Simulation summary

CoNiHg2 (space group No. 123)
functional: DFT (PBEsol)
computed band gap: 0.0 eV